Relaxed structures from a DFT study of interstitial O near the interface of Al2O3 on 4H-SiC(0001)

They can include metastable forms and reference structures, such as a clean host or a free molecule. Learned potentials proposed many of the starting structures, and made any amorphous part.

A periodic cell (Al50C75H4O82Si75), relaxed in r2SCAN:
286
Lattice="11.0974 0 0 -0.4268 11.0892 0 0.2194 0.2714 24.2736" pbc="T T T"
C 4.294 4.336 0.012
C 8.181 0.762 0.119
C 6.513 6.609 0.136
C 10.332 3.046 0.218
C 7.323 3.705 0.202
C 0.442 8.162 0.209
C 5.591 9.589 0.152
C 0.063 0.055 0.285
C 5.182 1.469 0.305
Si 4.715 6.134 0.267
C 8.678 8.873 0.256
C 2.59 10.427 0.252
C 2.221 2.306 0.369
C 1.302 5.196 0.373
C 9.461 5.939 0.433
Si 6.488 0.222 0.797
Si 8.612 2.485 0.788
Si 5.614 3.232 0.801
Si 1.744 6.97 0.832
Si 6.88 8.353 0.769
Si 3.925 9.116 0.82
Si 9.003 10.645 0.849
Si 0.466 1.808 0.882
Si 7.724 5.404 0.888
Si 0.877 9.854 0.874
Si 3.495 1.028 0.96
Si 2.672 4.039 0.978
Si 9.918 7.659 0.99
Si 10.715 4.704 1.054
O 4.256 6.317 1.794
C 6.47 0.257 2.72
C 8.602 2.489 2.725
C 5.599 3.247 2.732
C 6.898 8.396 2.713
C 3.894 9.133 2.739
C 3.474 1.022 2.812
C 0.496 1.772 2.778
C 2.643 4.009 2.846
C 7.73 5.438 2.788
C 1.767 6.929 2.781
C 9.88 7.674 2.846
C 0.921 9.889 2.772
C 9.027 10.635 2.752
C 10.727 4.709 2.887
C 4.743 6.204 3.11
Si 1.76 0.523 3.415
Si 9.872 1.272 3.395
Si 6.89 1.995 3.356
Si 3.917 2.758 3.436
Si 9.004 4.204 3.433
Si 8.158 7.171 3.415
Si 2.193 8.648 3.413
Si 10.304 9.409 3.418
Si 7.322 10.127 3.374
Si 4.338 10.861 3.39
Si 0.925 3.48 3.459
Si 6.054 4.931 3.464
Si 0.067 6.453 3.462
Si 5.206 7.966 3.485
Si 3.003 5.714 3.567
C 1.761 0.527 5.308
C 9.87 1.274 5.298
C 6.879 2.003 5.275
C 3.902 2.753 5.328
C 0.914 3.479 5.341
C 9.007 4.22 5.324
C 6.03 4.962 5.347
C 0.054 6.448 5.346
C 8.153 7.185 5.315
C 2.195 8.655 5.319
C 10.301 9.412 5.31
C 7.314 10.134 5.284
C 4.322 10.874 5.292
C 3.003 5.701 5.423
C 5.185 7.953 5.364
Si 6.458 0.276 5.914
Si 3.47 1.02 5.931
Si 0.48 1.754 5.943
Si 8.579 2.496 5.932
Si 5.613 3.236 5.948
Si 9.865 7.686 5.941
Si 0.913 9.89 5.941
Si 9.015 10.639 5.926
Si 2.61 3.969 5.987
Si 10.722 4.716 5.954
Si 7.736 5.461 5.955
Si 4.744 6.206 5.974
Si 1.747 6.945 5.995
Si 6.89 8.425 5.963
Si 3.893 9.165 5.963
C 6.447 0.276 7.807
C 3.467 1.023 7.821
C 0.484 1.757 7.83
C 8.575 2.5 7.824
C 5.614 3.245 7.832
C 10.723 4.718 7.839
C 7.744 5.471 7.833
C 9.869 7.692 7.822
C 6.883 8.421 7.845
C 0.911 9.888 7.83
C 9.01 10.641 7.814
C 2.617 3.971 7.861
C 4.753 6.206 7.856
C 1.755 6.941 7.869
C 3.887 9.162 7.852
Si 8.142 0.771 8.449
Si 5.179 1.518 8.444
Si 10.287 2.984 8.45
Si 10.725 11.116 8.448
Si 2.194 2.25 8.472
Si 7.317 3.759 8.473
Si 4.33 4.474 8.471
Si 1.333 5.206 8.483
Si 9.447 5.972 8.465
Si 6.467 6.692 8.488
Si 3.466 7.436 8.489
Si 0.473 8.166 8.48
Si 8.585 8.918 8.465
Si 5.6 9.646 8.484
Si 2.61 10.398 8.477
C 8.119 0.768 10.346
C 5.177 1.535 10.317
C 10.273 2.975 10.334
C 9.463 5.991 10.335
C 8.578 8.926 10.342
C 10.727 11.105 10.333
C 2.198 2.262 10.381
C 7.324 3.783 10.388
C 4.33 4.473 10.363
C 1.334 5.193 10.383
C 6.472 6.687 10.375
C 3.459 7.43 10.386
C 0.484 8.155 10.373
C 5.587 9.64 10.39
C 2.61 10.412 10.382
Si 0.474 1.748 10.922
Si 8.554 2.49 10.911
Si 5.623 3.252 10.943
Si 8.998 10.647 10.927
Si 6.407 0.281 11
Si 3.49 1.052 10.982
Si 2.624 3.989 10.969
Si 10.698 4.717 10.958
Si 4.767 6.204 10.978
Si 1.752 6.908 10.99
Si 9.861 7.712 10.987
Si 6.877 8.411 11.022
Si 3.877 9.153 10.986
Si 0.906 9.875 10.973
Si 7.795 5.525 11.056
H 0.496 1.7 12.397
O 10.604 4.674 12.541
H 4.732 6.174 12.47
O 6.18 0.332 12.63
O 8.427 2.435 12.571
O 5.608 3.192 12.614
O 2.767 4.012 12.649
O 9.753 7.894 12.64
O 6.914 8.274 12.62
O 3.747 9.25 12.641
O 0.884 9.687 12.62
O 9.073 10.74 12.561
O 3.633 1.147 12.659
O 8.031 5.679 12.691
O 1.831 6.865 12.656
Al 4.248 10.829 13.495
Al 4.003 2.91 13.584
Al 8.129 7.437 13.579
Al 9.348 4.157 13.661
Al 2.007 8.499 13.698
Al 10.173 9.454 13.708
Al 9.566 1.075 13.753
Al 6.908 2.381 13.77
Al 2.551 5.45 13.935
O 10.319 2.656 14.131
O 10.492 11.153 14.412
O 7.964 1.047 14.614
O 7.74 3.788 14.605
O 8.702 8.928 14.626
O 2.711 10.167 14.623
O 5.141 1.966 14.653
O 3.937 4.425 14.733
O 2.875 7.116 14.744
O 0.469 8.768 14.796
O 2.042 1.734 14.87
Al 1.105 11.106 14.875
Al 0.7 2.848 15.045
O 1.263 4.593 14.966
O 9.76 5.279 15.046
O 7.608 6.842 15.245
O 5.151 10.475 15.15
Al 7.93 5.161 15.735
Al 6.686 11.2 15.78
Al 0.133 5.534 15.98
Al 3.826 9.636 16.085
Al 8.136 8.406 16.224
Al 4.743 1.404 16.262
Al 4.444 4.434 16.417
Al 2.846 7.192 16.502
O 10.944 2.43 16.617
Al 0.37 8.644 16.619
O 0.591 10.722 16.614
O 0.983 6.919 16.652
O 6.236 4.417 16.758
O 4.537 8.018 16.817
O 6.403 1.401 16.899
O 2.325 8.915 16.897
O 7.375 10.038 16.893
O 3.473 11.147 17.044
O 4.056 2.814 17.129
O 9.692 8.473 17.152
O 8.888 5.095 17.309
O 3.257 5.564 17.274
Al 0.22 0.989 17.548
O 0.34 4.731 17.634
Al 6.845 2.974 17.687
Al 10.026 3.604 17.74
O 7.284 7.468 17.717
Al 1.907 10.503 17.869
O 8.523 2.652 18.077
Al 5.619 7.796 18.212
Al 8.653 6.514 18.348
O 1.831 1.177 18.353
Al 1.87 5.201 18.407
O 9.649 11.253 18.528
Al 3.283 2.164 18.573
O 0.566 9.1 18.585
Al 7.116 10.341 18.67
O 5.531 9.521 18.846
Al 9.887 9.111 18.973
O 10.622 2.642 19.217
O 2.382 3.599 19.205
O 4.623 1.221 19.417
Al 9.143 1.491 19.391
O 6.164 3.477 19.352
O 9.84 7.264 19.412
O 2.614 10.148 19.427
O 7.368 0.837 19.548
O 5.368 6.479 19.52
O 8.171 9.319 19.595
Al 4.288 10.504 19.615
O 8.15 5.521 19.744
O 1.666 6.458 19.682
Al 1.755 8.415 19.769
Al 6.484 5.135 19.928
Al 1.008 2.85 20.085
Al 5.929 2.042 20.425
O 3.431 8.201 20.381
Al 9.446 6.287 20.899
O 10.192 9.744 20.912
O 1.488 1.373 21.017
Al 4.368 6.948 21.036
O 9.607 1.198 21.198
O 0.677 4.182 21.177
Al 1.49 5.82 21.427
O 1.335 9.035 21.442
Al 8.53 9.208 21.389
O 4.537 10.367 21.384
Al 11.135 0.286 21.478
O 4.379 2.522 21.553
O 3.405 5.486 21.566
O 8.292 7.423 21.643
O 11.009 6.824 21.746
O 7.186 2.339 21.79
O 6.48 5.153 21.757
O 5.694 7.881 21.871
Al 2.993 9.422 21.863
O 9.253 4.688 22.008
O 7.279 10.371 21.953
Al 2.946 1.426 22.102
Al 8.255 0.954 22.378
Al 3.884 4.012 22.526
Al 7.66 3.956 22.507
Al 6.923 6.795 22.488
Al 0.016 8.496 22.537
Al 5.756 9.62 22.451
Al 10.847 4.19 22.73
O 3.342 8.055 22.87
O 2.734 10.947 22.985
O 0.39 0.324 23.131
O 9.377 9.119 23.106
O 2.557 2.788 23.155
O 1.24 5.238 23.215
H 5.369 1.736 23.484
H 9.732 6.261 23.619
C 3.619 7.749 24.234

A periodic cell (Al50C75H4O82Si75, charge -2), relaxed in r2SCAN:
286
Lattice="11.0974 0 0 -0.4268 11.0892 0 0.2194 0.2714 24.2736" pbc="T T T"
C 8.183 0.772 0.127
C 4.381 4.361 0.075
C 3.497 7.602 0.14
C 10.322 3.043 0.219
C 7.344 3.723 0.219
C 1.233 5.186 0.224
C 6.492 6.646 0.22
C 0.463 8.186 0.196
C 5.614 9.623 0.225
C 0.069 0.085 0.304
C 5.198 1.483 0.333
C 8.693 8.9 0.27
C 2.595 10.487 0.3
C 2.227 2.356 0.395
C 9.463 5.966 0.425
Si 6.5 0.239 0.827
Si 8.62 2.495 0.794
Si 5.631 3.245 0.825
Si 4.68 6.167 0.777
Si 1.808 6.939 0.81
Si 6.903 8.38 0.8
Si 0.483 1.838 0.894
Si 7.735 5.445 0.897
Si 3.942 9.222 0.931
Si 0.885 9.874 0.877
Si 9.014 10.667 0.859
Si 3.498 1.086 0.983
Si 2.677 4.146 0.986
Si 10.712 4.723 1.029
Si 9.945 7.683 0.985
O 3.077 5.798 1.493
C 6.488 0.292 2.748
C 8.617 2.509 2.734
C 6.936 8.446 2.729
C 3.493 1.042 2.834
C 0.495 1.796 2.79
C 5.623 3.265 2.756
C 7.775 5.456 2.793
C 4.895 6.253 2.811
C 1.69 7.048 2.835
C 9.881 7.704 2.845
C 3.905 9.193 2.806
C 0.923 9.939 2.779
C 9.038 10.663 2.763
C 2.621 3.939 2.892
C 10.753 4.736 2.873
Si 3.076 5.769 3.289
Si 1.769 0.561 3.414
Si 9.885 1.294 3.394
Si 6.904 2.027 3.368
Si 3.925 2.777 3.441
Si 9.035 4.229 3.421
Si 6.068 4.993 3.413
Si 8.172 7.197 3.405
Si 5.23 7.947 3.39
Si 2.183 8.7 3.429
Si 10.316 9.434 3.414
Si 7.338 10.157 3.382
Si 4.357 10.899 3.418
Si 0.939 3.497 3.466
Si 0.071 6.49 3.465
C 1.776 0.554 5.316
C 9.888 1.293 5.305
C 6.903 2.023 5.289
C 3.929 2.769 5.336
C 9.029 4.238 5.322
C 6.051 4.979 5.319
C 3.063 5.741 5.297
C 8.173 7.204 5.312
C 5.198 7.959 5.307
C 2.208 8.696 5.332
C 10.317 9.432 5.314
C 7.331 10.156 5.294
C 4.345 10.906 5.315
C 0.922 3.505 5.352
C 0.065 6.463 5.353
Si 6.479 0.3 5.916
Si 3.489 1.048 5.929
Si 0.498 1.783 5.939
Si 8.6 2.517 5.926
Si 5.633 3.262 5.93
Si 2.644 4.024 5.919
Si 10.738 4.736 5.949
Si 7.749 5.477 5.929
Si 4.758 6.221 5.91
Si 1.792 6.952 5.928
Si 9.883 7.701 5.931
Si 6.896 8.437 5.93
Si 3.917 9.18 5.936
Si 0.929 9.916 5.937
Si 9.032 10.658 5.922
C 6.466 0.295 7.813
C 3.483 1.042 7.823
C 0.499 1.774 7.833
C 8.593 2.518 7.826
C 5.632 3.265 7.826
C 2.636 4.002 7.828
C 10.736 4.734 7.841
C 7.759 5.486 7.821
C 4.77 6.223 7.824
C 1.779 6.951 7.835
C 9.883 7.707 7.819
C 6.894 8.436 7.828
C 3.909 9.177 7.84
C 0.926 9.907 7.831
C 9.027 10.658 7.817
Si 8.16 0.788 8.442
Si 5.195 1.538 8.432
Si 2.212 2.279 8.447
Si 10.304 3.002 8.444
Si 4.345 4.497 8.441
Si 8.598 8.931 8.449
Si 10.742 11.133 8.444
Si 7.332 3.776 8.459
Si 1.352 5.225 8.457
Si 9.461 5.986 8.451
Si 6.477 6.706 8.461
Si 3.485 7.447 8.459
Si 0.495 8.176 8.453
Si 5.616 9.662 8.47
Si 2.628 10.412 8.461
C 8.134 0.78 10.345
C 5.191 1.549 10.31
C 10.287 2.985 10.333
C 4.343 4.488 10.347
C 9.474 6 10.328
C 8.59 8.936 10.333
C 10.742 11.117 10.335
C 2.213 2.28 10.366
C 7.338 3.794 10.382
C 1.346 5.205 10.371
C 6.483 6.699 10.358
C 3.473 7.443 10.369
C 0.498 8.163 10.356
C 5.603 9.655 10.386
C 2.623 10.423 10.374
Si 0.492 1.762 10.914
Si 8.569 2.5 10.902
Si 5.635 3.267 10.927
Si 2.639 4.003 10.949
Si 10.71 4.727 10.949
Si 9.011 10.654 10.916
Si 6.42 0.297 10.99
Si 3.5 1.065 10.963
Si 7.804 5.535 11.039
Si 4.779 6.217 10.958
Si 1.766 6.919 10.97
Si 9.874 7.72 10.969
Si 6.89 8.419 11.009
Si 3.892 9.165 10.971
Si 0.919 9.88 10.961
H 0.526 1.714 12.39
O 10.604 4.671 12.536
H 4.743 6.187 12.452
O 6.195 0.365 12.629
O 3.639 1.157 12.646
O 8.435 2.436 12.566
O 5.617 3.197 12.604
O 2.779 4.017 12.636
O 1.835 6.87 12.64
O 9.76 7.891 12.628
O 6.925 8.274 12.61
O 3.77 9.262 12.628
O 0.89 9.678 12.611
O 9.076 10.732 12.555
O 8.03 5.679 12.679
Al 4.252 10.839 13.484
Al 4.02 2.91 13.56
Al 9.345 4.127 13.643
Al 8.131 7.419 13.563
Al 6.905 2.346 13.747
Al 1.998 8.489 13.687
Al 10.168 9.44 13.697
Al 9.566 1.055 13.753
Al 2.545 5.429 13.926
O 10.322 2.634 14.122
O 10.483 11.13 14.415
O 7.966 1.023 14.615
O 5.133 1.944 14.637
O 7.733 3.761 14.592
O 8.701 8.904 14.621
O 2.706 10.145 14.609
O 3.936 4.404 14.729
O 2.862 7.089 14.734
O 0.464 8.764 14.792
O 2.032 1.692 14.883
Al 1.09 11.067 14.897
Al 0.697 2.808 15.048
O 1.26 4.558 14.96
O 9.755 5.242 15.037
O 5.147 10.46 15.139
O 7.613 6.813 15.231
Al 7.93 5.129 15.726
Al 6.682 11.178 15.786
Al 0.122 5.493 15.977
Al 3.813 9.611 16.069
Al 4.732 1.377 16.247
Al 8.138 8.378 16.22
Al 4.437 4.4 16.417
Al 2.824 7.163 16.492
O 10.933 2.38 16.607
O 0.96 6.887 16.634
Al 0.353 8.619 16.624
O 0.572 10.692 16.634
O 6.226 4.376 16.761
O 4.519 7.988 16.799
O 6.391 1.381 16.888
O 2.302 8.884 16.861
O 7.356 9.998 16.89
O 3.46 11.119 17.022
O 4.04 2.78 17.121
O 9.687 8.448 17.151
O 8.885 5.058 17.301
O 3.238 5.53 17.256
Al 0.206 0.968 17.603
O 0.33 4.684 17.625
Al 6.828 2.936 17.714
Al 10.019 3.551 17.734
O 7.274 7.43 17.693
Al 1.904 10.447 17.868
O 8.512 2.626 18.104
Al 5.611 7.755 18.186
Al 8.637 6.477 18.347
O 1.843 1.111 18.376
Al 1.861 5.16 18.403
O 9.621 11.176 18.524
Al 3.279 2.123 18.573
O 0.565 9.065 18.616
Al 7.107 10.272 18.683
O 5.513 9.462 18.842
Al 9.877 9.085 19.009
O 10.653 2.512 19.155
O 2.371 3.557 19.186
O 4.604 1.197 19.427
Al 9.113 1.414 19.399
O 6.139 3.445 19.363
O 9.816 7.228 19.403
O 2.68 10.014 19.366
O 7.359 0.77 19.518
O 5.326 6.418 19.462
O 8.146 9.249 19.614
Al 4.311 10.484 19.639
O 8.121 5.504 19.736
O 1.668 6.423 19.653
Al 1.749 8.402 19.84
Al 6.469 5.104 19.942
Al 1.001 2.803 20.074
Al 5.853 2.052 20.489
O 3.346 8.118 20.59
Al 9.422 6.279 20.917
O 10.16 9.718 20.91
O 1.481 1.356 21.03
Al 4.408 6.876 21.01
O 0.592 4.154 21.094
O 9.564 1.148 21.199
Al 1.442 5.777 21.395
Al 8.473 9.166 21.432
O 4.522 10.364 21.383
Al 11.109 0.255 21.507
O 1.34 9.107 21.515
O 4.361 2.549 21.568
O 3.376 5.492 21.61
O 11.015 6.88 21.677
O 8.285 7.373 21.716
O 7.156 2.302 21.794
O 6.45 5.117 21.758
O 5.75 7.807 21.761
O 9.218 4.659 21.985
Al 2.996 9.463 21.961
O 7.192 10.299 21.988
Al 2.915 1.48 22.156
Al 8.195 0.882 22.397
Al 7.631 3.928 22.532
Al 3.935 4.065 22.619
Al 6.878 6.756 22.577
Al -0.001 8.505 22.564
Al 5.619 9.492 22.55
Al 10.79 4.116 22.699
O 2.742 11.016 23.026
O 0.385 0.391 23.144
O 1.078 5.219 23.115
O 3.835 8.462 23.086
O 9.372 9.158 23.108
O 2.562 2.868 23.17
H 5.384 1.745 23.513
H 9.744 6.28 23.611

A periodic cell (Al50C75H4O82Si75, charge -1, net moment 1 μB), relaxed in r2SCAN:
286
Lattice="11.0974 0 0 -0.4268 11.0892 0 0.2194 0.2714 24.2736" pbc="T T T"
C 3.436 7.582 0.02
C 8.159 0.763 0.142
C 6.495 6.631 0.089
C 10.341 3.093 0.228
C 7.301 3.703 0.2
Si 4.688 6.152 0.203
C 0.434 8.198 0.173
C 5.59 9.595 0.231
C 0.005 0.107 0.318
C 5.155 1.475 0.292
C 8.654 8.882 0.295
C 2.21 2.307 0.401
C 1.328 5.237 0.396
C 9.45 5.959 0.444
C 2.617 10.388 0.546
Si 5.56 3.254 0.735
Si 6.471 0.234 0.812
Si 8.608 2.497 0.786
Si 1.751 7.024 0.805
Si 6.867 8.366 0.798
Si 0.452 1.841 0.914
Si 7.702 5.417 0.869
Si 0.865 9.898 0.852
Si 8.977 10.66 0.905
Si 3.48 1.029 0.977
Si 2.68 4.059 0.983
Si 9.907 7.682 0.995
Si 3.945 9.154 0.962
Si 10.721 4.735 1.063
O 4.261 6.065 1.761
C 6.452 0.282 2.746
C 8.594 2.507 2.734
C 5.572 3.275 2.713
C 6.89 8.402 2.747
C 0.481 1.794 2.811
C 7.714 5.454 2.786
C 1.771 6.966 2.774
C 3.907 9.152 2.845
C 0.886 9.911 2.789
C 8.996 10.645 2.801
C 3.47 1.05 2.851
C 2.632 4.019 2.862
C 10.726 4.736 2.9
C 9.879 7.691 2.857
C 4.729 6.211 3.087
Si 1.75 0.542 3.43
Si 9.856 1.287 3.416
Si 6.872 2.022 3.354
Si 8.996 4.224 3.433
Si 8.153 7.181 3.428
Si 2.18 8.679 3.436
Si 10.285 9.426 3.443
Si 7.296 10.141 3.404
Si 4.331 10.891 3.436
Si 3.907 2.78 3.454
Si 0.918 3.498 3.475
Si 6.042 4.943 3.477
Si 0.07 6.478 3.468
Si 5.201 7.965 3.5
Si 2.994 5.733 3.564
C 1.753 0.541 5.329
C 9.858 1.289 5.323
C 6.868 2.021 5.289
C 9.002 4.236 5.335
C 8.151 7.193 5.337
C 2.183 8.672 5.345
C 10.289 9.425 5.337
C 7.297 10.143 5.316
C 4.317 10.892 5.334
C 3.898 2.771 5.353
C 0.909 3.496 5.361
C 6.028 4.969 5.367
C 2.999 5.718 5.43
C 0.055 6.467 5.358
C 5.181 7.941 5.383
Si 6.45 0.293 5.943
Si 8.568 2.513 5.947
Si 9.003 10.651 5.948
Si 3.463 1.037 5.955
Si 0.472 1.768 5.956
Si 5.607 3.248 5.972
Si 2.607 3.987 6.003
Si 10.718 4.734 5.963
Si 7.732 5.47 5.976
Si 4.739 6.207 5.997
Si 1.744 6.96 6.012
Si 9.861 7.698 5.96
Si 6.882 8.43 5.986
Si 3.891 9.172 5.979
Si 0.902 9.906 5.96
C 6.445 0.292 7.839
C 3.462 1.035 7.845
C 0.478 1.769 7.843
C 8.566 2.515 7.846
C 9.865 7.701 7.844
C 0.906 9.9 7.848
C 9.006 10.653 7.838
C 5.607 3.256 7.861
C 2.615 3.986 7.884
C 10.719 4.734 7.851
C 7.738 5.479 7.861
C 4.749 6.21 7.886
C 1.756 6.952 7.89
C 6.878 8.432 7.875
C 3.89 9.17 7.873
Si 8.142 0.783 8.476
Si 5.175 1.532 8.473
Si 2.186 2.263 8.487
Si 10.285 2.999 8.454
Si 7.304 3.768 8.51
Si 4.328 4.48 8.511
Si 1.33 5.218 8.504
Si 9.443 5.981 8.486
Si 6.462 6.702 8.518
Si 3.467 7.447 8.516
Si 0.472 8.178 8.496
Si 8.584 8.93 8.49
Si 5.597 9.663 8.518
Si 2.608 10.403 8.489
Si 10.722 11.129 8.466
C 5.17 1.542 10.343
C 10.278 2.99 10.329
C 8.128 0.779 10.378
C 2.191 2.27 10.393
C 7.309 3.787 10.435
C 4.328 4.476 10.414
C 1.331 5.202 10.406
C 9.461 5.997 10.359
C 6.469 6.701 10.407
C 3.464 7.446 10.414
C 0.486 8.165 10.386
C 8.584 8.939 10.369
C 5.591 9.663 10.439
C 2.609 10.409 10.385
C 10.731 11.117 10.353
Si 0.468 1.763 10.931
Si 8.572 2.506 10.914
Si 6.411 0.311 11.034
Si 3.478 1.045 10.976
Si 5.604 3.243 11.039
Si 2.618 3.989 11.003
Si 10.696 4.722 10.977
Si 4.763 6.213 11.012
Si 1.755 6.919 11.008
Si 9.87 7.719 11.003
Si 3.878 9.174 11.034
Si 0.912 9.883 10.988
Si 9.011 10.656 10.966
Si 7.791 5.534 11.085
Si 6.886 8.425 11.054
H 0.459 1.738 12.411
H 4.726 6.187 12.507
O 3.573 1.101 12.635
O 8.506 2.451 12.575
O 10.588 4.63 12.56
O 6.951 8.3 12.65
O 0.91 9.698 12.639
O 9.133 10.748 12.602
O 6.224 0.449 12.677
O 5.585 3.108 12.705
O 2.719 3.986 12.679
O 8.028 5.694 12.717
O 1.841 6.877 12.667
O 9.792 7.889 12.654
O 3.743 9.286 12.685
Al 8.162 7.456 13.607
Al 4.29 10.965 13.64
Al 6.971 2.304 13.663
Al 9.326 4.14 13.683
Al 2.116 8.514 13.686
Al 10.268 9.435 13.738
Al 9.634 1.057 13.817
Al 3.699 2.694 13.756
Al 2.585 5.423 13.944
O 10.305 2.666 14.264
O 10.588 11.153 14.458
O 7.998 1.025 14.601
O 7.712 3.744 14.577
O 4.824 1.633 14.734
O 2.103 1.85 14.711
O 2.97 7.088 14.71
O 8.8 8.894 14.654
O 2.796 10.225 14.681
O 3.838 4.266 14.81
O 0.575 8.745 14.811
O 1.222 4.651 14.927
Al 1.217 11.159 14.873
O 9.679 5.337 15.031
Al 0.733 2.909 15.075
O 5.303 10.315 15.118
O 7.563 6.879 15.257
Al 7.78 5.165 15.674
Al 6.72 11.182 15.785
Al 0.084 5.632 15.871
Al 3.982 9.58 16.091
Al 8.188 8.394 16.254
Al 4.71 1.408 16.485
Al 4.388 4.355 16.481
Al 2.993 7.169 16.468
O 6.179 4.382 16.619
O 1.098 6.88 16.64
Al 0.521 8.632 16.625
O 0.86 10.801 16.629
O 0.135 2.454 16.714
O 4.67 7.97 16.732
O 6.425 1.419 16.826
O 2.447 8.868 16.907
O 7.497 10.042 16.88
O 9.816 8.462 17.12
O 3.259 5.547 17.236
O 3.7 10.997 17.19
O 8.623 4.949 17.281
O 4.089 2.808 17.391
Al 7.025 3.001 17.457
O 0.094 4.864 17.497
Al 0.548 1.018 17.617
Al 9.968 3.572 17.626
O 8.643 2.394 17.715
O 7.323 7.519 17.796
Al 2.105 10.477 17.956
Al 1.696 5.297 18.187
Al 8.607 6.397 18.348
Al 5.505 7.732 18.297
O 2.12 1.12 18.529
O 10.414 0.234 18.564
O 0.706 9.043 18.56
Al 7.269 10.178 18.644
Al 10.052 8.911 18.933
O 5.678 9.489 18.924
Al 3.353 2.378 19.037
O 2.076 3.714 18.976
O 6.455 3.334 19.204
Al 9.314 1.412 19.297
O 10.347 2.927 19.284
O 7.596 0.721 19.384
O 5.614 6.179 19.407
O 9.859 7.152 19.365
O 3.802 7.752 19.395
O 1.546 6.458 19.509
Al 2.047 8.214 19.517
O 2.743 9.965 19.549
O 4.867 1.165 19.57
O 8.457 9.386 19.628
Al 4.406 10.467 19.676
O 8.311 5.353 19.752
Al 6.674 4.92 19.932
Al 0.765 3.192 20.04
Al 6.423 1.822 20.117
Al 4.466 6.778 20.664
Al 9.434 6.213 20.902
O 0.993 1.735 20.962
O 3.522 2.814 20.986
O 9.552 0.916 21.116
O 10.468 9.569 21.137
O 0.652 4.474 21.171
Al 1.454 6.156 21.327
O 3.317 5.676 21.447
O 1.761 8.209 21.357
Al 8.57 9.186 21.44
O 4.439 10.254 21.435
Al 11.213 0.259 21.532
O 8.236 7.389 21.551
O 7.223 2.222 21.719
O 6.557 5.033 21.725
Al 2.507 1.581 21.831
O 10.872 6.786 21.84
O 5.571 7.702 21.752
Al 2.8 9.59 21.876
O 7.166 10.216 21.971
O 1.793 10.976 22.044
O 9.253 4.639 22.06
Al 8.286 0.787 22.389
Al 3.469 4.137 22.403
Al 6.879 6.723 22.412
Al 7.69 3.856 22.516
Al -0.014 8.448 22.503
Al 5.542 9.426 22.549
Al 10.896 4.313 22.744
O 3.666 8.635 23.075
O 11.019 0.516 23.21
O 2.552 2.684 23.198
O 1.408 5.241 23.216
O 9.312 9.045 23.156
H 5.306 1.698 23.469
H 9.713 6.289 23.63
C 4.441 4.618 24.131
